Simulation summary

formula & symmetry & method & remark & energy of mixing from Ta5Al6 and W5Al6 in the Cmmm structure [meV/atom] \\
\hline
Ta2W3Al6 & Amm2, orthorhombic & r2SCAN & doubtful: the cell and its end members may not have kept one structure & -5.238 \\